We ran PBEsol on HSE06 geometries on an O vacancy (charge 0; 0.9 Å into the amorphous SiO2 from the interface; nearest its centre are Si at 1.4 Å, Si at 1.4 Å and O at 2.4 Å) in a stack of SiO$_2$ on Si$_{0.75}$Ge$_{0.25}$(110) biaxially strained to the Si lattice constant (remark: atoms' shifts narrowly missed their lab check; one small model of the interface) and found that its defect-induced Si 2p XPS binding energy shift in the initial-state approximation for the one atom of the lower-valued of 2 types located 1.4 Å from the center of the defect is -0.24 eV, its defect-induced initial-state Si 2p binding-energy shift for one atom 1.4 Å from the defect center (higher-valued of 2 site types at that distance) is 0.21 eV, its defect-induced initial-state O 1s core-level shift for one atom 2.4 Å from the defect center is 0.13 eV, its defect-induced initial-state O 1s core-level shift for one atom 2.5 Å from the defect center is 0.13 eV, its defect-induced initial-state O 1s core-level shift for one atom 2.6 Å from the defect center is 0.07 eV and its defect-induced initial-state Si 2p core-level shift for one atom 3.2 Å from the defect center is 0.19 eV.
When vapor-phase N$_2$H$_4$ addition to MoO$_2$I$_2$ producing MoO(NH$_2$NH)(OH)I$_2$ is calculated with PBE0-D3(BJ)//ωB97X-D3(BJ) (remark: not checked against measurements), the enthalpy barrier at 298 K with respect to the free reactants on the singlet potential energy surface is 41.7 kJ mol⁻¹.
When F/Al$_3$Ti(110) adlayer system with atomic F on the Al termination (1.4 nm² cell) is calculated with optB88-vdW//rev-vdW-DF2 (remark: not checked against measurements), the average formation energy per adsorbate at a coverage of 0.7 nm⁻², relative to gas-phase F$_2$ is -4.29 eV.
When the CH$_3$CHO adsorbate on Co(0001) is calculated with optB88-vdW//rev-vdW-DF2 (remark: the same calculation in rev-vdW-DF2 missed its lab check), the E$_{ads}$ (negative if bound) is -0.97 eV and the formation energy referenced to gas-phase CH$_4$, H$_2$O and H$_2$ is 1.52 eV.
We ran r2SCAN meta-GGA on atomic nitrogen on cubic fluorite CoSi$_2$(110) at a coverage of one adatom per cell (120 Å² surface cell) (remark: the bare face reconstructs in this cell) and found that its mean Co-N bond length between added atoms and substrate is 2.16 Å and its mean Si-N bond length between added atoms and substrate is 1.66 Å.
When an In atom (bonded to 5 O; to 6 O without the defect; 2.57 Å from the defect) at an O vacancy holding two H (charge 0; as two H on metals; the missing O was bonded to 2 In, 1 Ga and 1 Zn; nearest metals Ga at 1.7 Å, Zn at 2.0 Å, In at 2.2 Å, In at 2.6 Å and Zn at 3.3 Å) in a-InGaZnO$_4$ (cooling rate 3 K/ps) is calculated with HSE06 on r2SCAN geometries (remark: such values missed their lab check, which had only other elements; a learned potential made the glass), the C_Q(¹¹⁵In) is -258 MHz.
We ran scalar-relativistic CCSD(T) on a two-atom system of uncharged Ti and Te in free space (lowest electronic state found, head-on collision, by centre-of-mass energy) (remark: not checked against measurements) and found that its closest-approach distance at 1 eV is 1.917 Å, its closest-approach distance at 3 eV is 1.839 Å, its closest-approach distance at 10 eV is 1.669 Å, its closest-approach distance at 100 eV is 1.141 Å, its closest-approach distance at 300 eV is 0.863 Å and its closest-approach distance at 1000 eV is 0.611 Å.
When parallel-aligned 2L InSe under interlayer sliding from AbbA-BccB to AbbA-CaaC stacking (at +4% biaxial strain, sites lettered from the bottom, anions in capitals) is calculated with optB86b-vdW (remark: not checked against measurements), the strained lattice constant a (fixed at the isolated layer's value at this strain) is 4.183 Å, the electrostatic potential step change (top − bottom, in vacuum) is -43.2 mV, the magnitude of ΔP_2D/2 on switching (out-of-plane dipole per unit area) is 0.191 pC/m, the C$_{11}$ (2D, monolayer) is 40.0 N/m and the C$_{12}$ (2D, monolayer) is 7.4 N/m.
We ran PBE0-D4//rev-vdW-DF2 on solid Fe(C7H7O)2 (C7H7O has SMILES CC([O-])=C1C=CC=C1) (molecular crystal, space group P21/c, 4 formula units per primitive cell) (remark: the same calculation in rev-vdW-DF2 missed its lab check on differences between like compounds; melting and decomposition are ignored; this method overstates metal-organics' vapor pressures, on average over tenfold) and found that its log10 VP (Pa, 25 °C) is -2.0, its log10 VP (Pa, 125 °C) is 2.8, its log10 VP (Pa, 175 °C) is 4.3, its log10 VP (Pa, 225 °C) is 5.6 and its sublimation temperature T$_{sub}$ at a vapour pressure of 1 mmHg is 381 K.
We ran scalar-relativistic ωB97M-V on a two-atom system of uncharged Zr and Sn in free space (lowest electronic state found, spin-unrestricted) (remark: unlike r2SCAN's) and found that its net number of unpaired electrons at 0.45 Å is 2, its net number of unpaired electrons at 2.2 Å is 0.00 and its net number of unpaired electrons at 2.4 Å is 2.
We ran rev-vdW-DF2 on the Mo$_2$N(001) slab (β phase, Mo/N termination) with Mo(NH$_3$)(OH) adsorbed (remark: this method missed its lab check) and found that its formation energy w.r.t. Mo(s) + NH$_3$(g) + H$_2$O(g) + H$_2$(g) is -0.87 eV.
When NbC in Fm$\bar{3}$m is calculated with r2SCAN meta-GGA, the average Bader charge of Nb is 1.85 e and the average Bader charge of C is -1.85 e.
When the aqueous half-reaction [CoCl(H2O)5]²⁺ + e⁻ ⇌ [CoCl(H2O)5]⁺ is calculated with r2SCAN-D4/SMD//B3LYP-D4 with 12 explicit outer waters (remark: the method's mean absolute error on like measurements is 0.30 V), the standard reduction potential vs. SHE is 1.15 V.
When the Langmuir–Hinshelwood reaction of Ta(CH$_3$)(NH)Cl$_2$* with H* yielding Ta(NH)Cl$_2$* and CH$_4$* on N-terminated epsilon-TaN(10$\bar{1}$1) is calculated with RPBE//rev-vdW-DF2 (remark: this method puts whole depositions too far uphill), the surface reaction energy ΔE, each adsorbate in its own cell is 0.22 eV.
When an O atom (bonded to 3 Ga at 1.83 to 1.99 Å) in amorphous oxide of In and Ga in the atomic ratio 1:2 (defect-free, quenched sample 2) is calculated with r2SCAN with semicore states (remark: such values missed their lab check; a learned potential made the glass), the ¹⁷O QCC (C_Q) is 5.35 MHz.
We ran PBEsol + Boltzmann transport with a constant mean free path on ZnRhLa in Pnma (r2SCAN structure, axes b < a < c) (remark: the same calculation in r2SCAN missed its lab check; so anisotropic that a polycrystal's value can lie far from the mean) and found that its apparent carrier conc. n$_{Hall}$ at 295 K (from magnitude of avg. R$_H$) is 1.70 ×10²² cm⁻³ and its Hall mobility μ$_H$ at 295 K per nanometer of mean free path is 1.53 cm2/V·s.
When the decomposition of *CHCC to *CH and *C2 over RhAl(110) is calculated with non-spin-polarized r2SCAN+rVV10//rev-vdW-DF2 in VASP (remark: the same calculation in rev-vdW-DF2 missed its lab check; these minima needn't be the lowest), the forward activation energy from the local minimum immediately preceding the transition state is 1.184 eV and the reverse barrier height measured from the first local minimum past the saddle point is 0.623 eV.
We ran r2SCAN with semicore states on an O atom (bonded to 1 In and 2 Ga at 1.84 to 2.21 Å) in amorphous phase of In-Ga-Zn-O with 1:3:2 cation stoichiometry (defect-free, quenched sample 7) (remark: such values missed their lab check; a learned potential made the glass) and found that its ¹⁷O QCC (C_Q) is 4.81 MHz.
We ran GGA-PBEsol on F in place of O in the a-HfO$_2$ stack between TiN(111) electrodes, with an added 5.2 O/nm² (1.9 Å from the electrode's outer plane at interface 1, at a site bonded to 1 Hf + 3 Ti, 8.6×10¹³ per cm²) (remark: one site in one model; the defect moves or rebonds away from this site) and found that its electron transfer to the electrode from the defect (QTAIM/Bader), number of electrons is 0.20 and its Bader charge on F is -0.81 e.
We ran transition-state theory on rev-vdW-DF2//r2SCAN+rVV10 on (cyclopentadienyl)tris(dimethylamido)hafnium adsorbed on a full inhibitor layer of butyl(dimethylamino)dimethylsilane (bound by SiMe2(nBu)(NMe2) → SiC8H20N* + ½ H2; 2.0 per nm²) on clean W(110) (1.48 nm² cell, gas at 10 Pa) (remark: not checked against measurements; with estimated vibrations) and found that its log₁₀ of the equilibrium fractional surface coverage of the undissociated molecule at 250 °C, reactions excluded is -8.1.
We ran r2SCAN+rVV10 on HfO$_2$:Bi (Pca2₁, 6.25% cation-site substitution, 1.56% of O sites vacant for charge balance) (stress-free, one quasi-random Hf30Bi2O63 cell) and found that its mean Bader charge on Bi atoms is 1.99 e, its mean Bader charge on Hf atoms is 2.73 e and its mean Bader charge on O atoms is -1.36 e.
When SiGe (F-43m) with Sn on 3.7% of the Ge sites (8.7×10²⁰ cm⁻³) (ordered alloy, periodic array of neutral dopants, at the undoped r2SCAN lattice, no spin-orbit coupling) is calculated with HSE06 on r2SCAN geometries (remark: not checked against measurements), the dopant scattering strength for electrons 0.12 eV from the band edge at scattering vector 1.07 Å⁻¹, as rms matrix element times cell volume is 5 eV Å³.
We ran r2SCAN with spin–orbit coupling on PbNbS2 in P63/mmc (r2SCAN structure) and found that its ρλ along the a axis at constant λ is 17.0 ×10⁻¹⁶ Ω m², its (ρ₀λ)_c, constant mean free path is 52.7 ×10⁻¹⁶ Ω m² and its ρλ product (constant mean free path, from the direction-averaged conductivity) is 22.0 ×10⁻¹⁶ Ω m².
We ran HSE06 hybrid DFT on H_i near the a-Al$_2$O$_3$/a-InGaZn$_4$O$_7$ interface (1.7 Å into the amorphous InGaZn4O7 from interface 2, bonded to 1 O at charge +1, bonded to 2 Zn at charge -1) (remark: one site in one model; one charge is only metastable; its depth differs with its charge; this method missed its lab check; includes rebonding) and found that its mass-weighted atomic displacement on charge capture or emission, ΔQ (+1/0) is 12.5 amu^½ Å.